{"compound": "CuNiSrGe2", "space_group": "I-4m2, no. 119", "method": "r²SCAN", "remark": "metallic, and in good metals electrons carry most of the heat", "Pugh's ratio B/G": 2.00, "longitudinal elastic wave velocity (v_l) [km/s]": 4.54, "shear wave velocity [km/s]": 2.49, "average speed of sound [km/s]": 2.77, "T_D [K]": 315, "κ_min [W m⁻¹ K⁻¹]": 0.77}
{"compound": "La2Te4SO14", "space_group": "P-1, no. 2", "method": "r²SCAN", "Pugh's ratio B/G": 2.21, "longitudinal elastic wave velocity (v_l) [km/s]": 3.59, "shear wave velocity [km/s]": 1.91, "average speed of sound [km/s]": 2.13, "T_D [K]": 253, "κ_min [W m⁻¹ K⁻¹]": 0.66}
{"compound": "zinc-blende magnesium sulfide", "method": "r²SCAN", "Pugh's ratio B/G": 2.82, "longitudinal elastic wave velocity (v_l) [km/s]": 6.53, "shear wave velocity [km/s]": 3.21, "average speed of sound [km/s]": 3.60, "T_D [K]": 379, "κ_min [W m⁻¹ K⁻¹]": 0.90}
{"compound": "ordered Sc3In0.75Ga0.25", "space_group": "P4/mmm, no. 123", "method": "r²SCAN", "remark": "metallic, and in good metals electrons carry most of the heat", "Pugh's ratio B/G": 1.51, "longitudinal elastic wave velocity (v_l) [km/s]": 5.34, "shear wave velocity [km/s]": 3.16, "average speed of sound [km/s]": 3.50, "T_D [K]": 369, "κ_min [W m⁻¹ K⁻¹]": 0.81}
{"compound": "ordered RhGa0.2Al0.8", "space_group": "P4/mmm, no. 123", "method": "r²SCAN", "remark": "metallic, and in good metals electrons carry most of the heat", "Pugh's ratio B/G": 1.98, "longitudinal elastic wave velocity (v_l) [km/s]": 6.45, "shear wave velocity [km/s]": 3.54, "average speed of sound [km/s]": 3.95, "T_D [K]": 497, "κ_min [W m⁻¹ K⁻¹]": 1.3}
{"compound": "AuTi2C", "space_group": "Cmcm, no. 63", "method": "r²SCAN", "remark": "metallic, and in good metals electrons carry most of the heat", "Pugh's ratio B/G": 2.60, "longitudinal elastic wave velocity (v_l) [km/s]": 5.39, "shear wave velocity [km/s]": 2.72, "average speed of sound [km/s]": 3.05, "T_D [K]": 379, "κ_min [W m⁻¹ K⁻¹]": 1.1}
{"compound": "Ni3Mg2La", "space_group": "P6/mmm, no. 191", "method": "r²SCAN", "remark": "metallic, and in good metals electrons carry most of the heat", "Pugh's ratio B/G": 1.98, "longitudinal elastic wave velocity (v_l) [km/s]": 4.93, "shear wave velocity [km/s]": 2.71, "average speed of sound [km/s]": 3.02, "T_D [K]": 344, "κ_min [W m⁻¹ K⁻¹]": 0.84}
{"compound": "K6Na3GaSb4", "space_group": "P63/mmc", "method": "r2SCAN+rVV10", "Pugh's ratio B/G": 1.60, "longitudinal elastic wave velocity (v_l) [km/s]": 3.43, "shear wave velocity [km/s]": 2.00, "average speed of sound [km/s]": 2.22, "T_D [K]": 206, "κ_min [W m⁻¹ K⁻¹]": 0.40}
{"compound": "C10H14ClNO3", "space_group": "P21, no. 4", "method": "r2SCAN+rVV10", "Pugh's ratio B/G": 2.89, "longitudinal elastic wave velocity (v_l) [km/s]": 3.65, "shear wave velocity [km/s]": 1.78, "average speed of sound [km/s]": 1.99, "T_D [K]": 282, "κ_min [W m⁻¹ K⁻¹]": 0.91}
{"compound": "GaV6P", "space_group": "Pm-3, no. 200", "method": "r²SCAN", "remark": "metallic, and in good metals electrons carry most of the heat", "Pugh's ratio B/G": 2.19, "longitudinal elastic wave velocity (v_l) [km/s]": 6.98, "shear wave velocity [km/s]": 3.72, "average speed of sound [km/s]": 4.15, "T_D [K]": 529, "κ_min [W m⁻¹ K⁻¹]": 1.5}
{"compound": "Tl2Ni(SeO4)2·6H2O", "space_group": "P21/c, no. 14", "method": "r2SCAN+U", "Pugh's ratio B/G": 3.04, "longitudinal elastic wave velocity (v_l) [km/s]": 3.13, "shear wave velocity [km/s]": 1.50, "average speed of sound [km/s]": 1.69, "T_D [K]": 223, "κ_min [W m⁻¹ K⁻¹]": 0.68}
{"compound": "Hf2TiN3", "space_group": "Immm", "method": "r²SCAN", "remark": "metallic, and in good metals electrons carry most of the heat", "Pugh's ratio B/G": 1.52, "longitudinal elastic wave velocity (v_l) [km/s]": 6.61, "shear wave velocity [km/s]": 3.91, "average speed of sound [km/s]": 4.33, "T_D [K]": 580, "κ_min [W m⁻¹ K⁻¹]": 1.6}
{"compound": "SnBa2Se2S2", "space_group": "P21/m, no. 11", "method": "r2SCAN+rVV10", "Pugh's ratio B/G": 2.02, "longitudinal elastic wave velocity (v_l) [km/s]": 3.37, "shear wave velocity [km/s]": 1.84, "average speed of sound [km/s]": 2.05, "T_D [K]": 195, "κ_min [W m⁻¹ K⁻¹]": 0.40}
{"compound": "LaSeO3F", "space_group": "P21/c, no. 14", "method": "r²SCAN", "Pugh's ratio B/G": 2.43, "longitudinal elastic wave velocity (v_l) [km/s]": 4.35, "shear wave velocity [km/s]": 2.24, "average speed of sound [km/s]": 2.51, "T_D [K]": 302, "κ_min [W m⁻¹ K⁻¹]": 0.80}
{"compound": "Zn3Ni12W", "space_group": "P4/mmm, no. 123", "method": "r²SCAN", "remark": "metallic, and in good metals electrons carry most of the heat", "Pugh's ratio B/G": 2.24, "longitudinal elastic wave velocity (v_l) [km/s]": 5.75, "shear wave velocity [km/s]": 3.04, "average speed of sound [km/s]": 3.40, "T_D [K]": 453, "κ_min [W m⁻¹ K⁻¹]": 1.3}
{"compound": "Pd4Sr3Si2", "space_group": "C2/m, no. 12", "method": "r²SCAN", "remark": "metallic, and in good metals electrons carry most of the heat", "Pugh's ratio B/G": 3.07, "longitudinal elastic wave velocity (v_l) [km/s]": 3.77, "shear wave velocity [km/s]": 1.80, "average speed of sound [km/s]": 2.02, "T_D [K]": 211, "κ_min [W m⁻¹ K⁻¹]": 0.51}
{"compound": "PBr5", "space_group": "Pbcm", "method": "r2SCAN+rVV10", "Pugh's ratio B/G": 2.49, "longitudinal elastic wave velocity (v_l) [km/s]": 2.10, "shear wave velocity [km/s]": 1.08, "average speed of sound [km/s]": 1.21, "T_D [K]": 112, "κ_min [W m⁻¹ K⁻¹]": 0.23}
{"compound": "Ba5Sr4Ca3", "space_group": "P-1", "method": "r²SCAN", "remark": "metallic, and in good metals electrons carry most of the heat", "Pugh's ratio B/G": 1.76, "longitudinal elastic wave velocity (v_l) [km/s]": 2.63, "shear wave velocity [km/s]": 1.50, "average speed of sound [km/s]": 1.66, "T_D [K]": 128, "κ_min [W m⁻¹ K⁻¹]": 0.21}
{"compound": "cubic potassium hexafluoroantimonate", "method": "r²SCAN", "Pugh's ratio B/G": 2.27, "longitudinal elastic wave velocity (v_l) [km/s]": 3.00, "shear wave velocity [km/s]": 1.58, "average speed of sound [km/s]": 1.77, "T_D [K]": 207, "κ_min [W m⁻¹ K⁻¹]": 0.53}
{"compound": "MoVAlO6", "space_group": "P42nm, no. 102", "method": "r2SCAN+U", "Pugh's ratio B/G": 1.88, "longitudinal elastic wave velocity (v_l) [km/s]": 9.25, "shear wave velocity [km/s]": 5.16, "average speed of sound [km/s]": 5.74, "T_D [K]": 795, "κ_min [W m⁻¹ K⁻¹]": 2.4}
{"compound": "Yb4As2O", "space_group": "I4/mmm", "method": "r²SCAN", "Pugh's ratio B/G": 1.50, "longitudinal elastic wave velocity (v_l) [km/s]": 3.76, "shear wave velocity [km/s]": 2.23, "average speed of sound [km/s]": 2.47, "T_D [K]": 263, "κ_min [W m⁻¹ K⁻¹]": 0.58}
{"compound": "Ni5SbSe2", "space_group": "I4/mmm, no. 139", "method": "r2SCAN+rVV10", "remark": "metallic, and in good metals electrons carry most of the heat", "Pugh's ratio B/G": 1.73, "longitudinal elastic wave velocity (v_l) [km/s]": 3.61, "shear wave velocity [km/s]": 2.06, "average speed of sound [km/s]": 2.29, "T_D [K]": 275, "κ_min [W m⁻¹ K⁻¹]": 0.70}
{"compound": "CdTl2GeS4", "space_group": "I-42m, no. 121", "method": "r2SCAN+rVV10", "Pugh's ratio B/G": 2.52, "longitudinal elastic wave velocity (v_l) [km/s]": 3.00, "shear wave velocity [km/s]": 1.53, "average speed of sound [km/s]": 1.71, "T_D [K]": 176, "κ_min [W m⁻¹ K⁻¹]": 0.40}
{"compound": "Pt2KSe3", "space_group": "R-3m, no. 166", "method": "r2SCAN+rVV10", "Pugh's ratio B/G": 2.02, "longitudinal elastic wave velocity (v_l) [km/s]": 2.81, "shear wave velocity [km/s]": 1.53, "average speed of sound [km/s]": 1.71, "T_D [K]": 174, "κ_min [W m⁻¹ K⁻¹]": 0.38}
{"compound": "ordered Mg0.8Cd0.2Te", "space_group": "P3m1, no. 156", "method": "r2SCAN+rVV10", "Pugh's ratio B/G": 3.07, "longitudinal elastic wave velocity (v_l) [km/s]": 3.67, "shear wave velocity [km/s]": 1.75, "average speed of sound [km/s]": 1.97, "T_D [K]": 181, "κ_min [W m⁻¹ K⁻¹]": 0.38}
{"compound": "orthorhombic lithium titanyl phosphate", "method": "r²SCAN", "Pugh's ratio B/G": 1.69, "longitudinal elastic wave velocity (v_l) [km/s]": 7.86, "shear wave velocity [km/s]": 4.52, "average speed of sound [km/s]": 5.02, "T_D [K]": 679, "κ_min [W m⁻¹ K⁻¹]": 1.9}
{"compound": "AuCo2FeN", "space_group": "P4/mmm, no. 123", "method": "r²SCAN", "remark": "metallic, and in good metals electrons carry most of the heat", "Pugh's ratio B/G": 2.41, "longitudinal elastic wave velocity (v_l) [km/s]": 5.33, "shear wave velocity [km/s]": 2.76, "average speed of sound [km/s]": 3.08, "T_D [K]": 409, "κ_min [W m⁻¹ K⁻¹]": 1.2}
{"compound": "CaLa5Te8", "space_group": "I-4", "method": "r2SCAN+rVV10", "remark": "metallic, and in good metals electrons carry most of the heat", "Pugh's ratio B/G": 2.01, "longitudinal elastic wave velocity (v_l) [km/s]": 3.67, "shear wave velocity [km/s]": 2.01, "average speed of sound [km/s]": 2.24, "T_D [K]": 210, "κ_min [W m⁻¹ K⁻¹]": 0.42}
{"compound": "MgMnGe2O6", "space_group": "C2/c", "method": "r2SCAN+U", "Pugh's ratio B/G": 1.96, "longitudinal elastic wave velocity (v_l) [km/s]": 6.64, "shear wave velocity [km/s]": 3.66, "average speed of sound [km/s]": 4.08, "T_D [K]": 539, "κ_min [W m⁻¹ K⁻¹]": 1.5}
{"compound": "Al3Ir2Sr2", "space_group": "C2/m, no. 12", "method": "r²SCAN", "remark": "metallic, and in good metals electrons carry most of the heat", "Pugh's ratio B/G": 1.94, "longitudinal elastic wave velocity (v_l) [km/s]": 4.34, "shear wave velocity [km/s]": 2.40, "average speed of sound [km/s]": 2.67, "T_D [K]": 285, "κ_min [W m⁻¹ K⁻¹]": 0.65}
{"compound": "Ca2P2Se6", "space_group": "P21/c, no. 14", "method": "r²SCAN", "Pugh's ratio B/G": 1.90, "longitudinal elastic wave velocity (v_l) [km/s]": 3.77, "shear wave velocity [km/s]": 2.10, "average speed of sound [km/s]": 2.33, "T_D [K]": 237, "κ_min [W m⁻¹ K⁻¹]": 0.51}
{"compound": "L12 AuAg3", "space_group": "Pm-3m, no. 221", "method": "r²SCAN", "remark": "metallic, and in good metals electrons carry most of the heat", "Pugh's ratio B/G": 3.87, "longitudinal elastic wave velocity (v_l) [km/s]": 3.52, "shear wave velocity [km/s]": 1.54, "average speed of sound [km/s]": 1.74, "T_D [K]": 200, "κ_min [W m⁻¹ K⁻¹]": 0.55}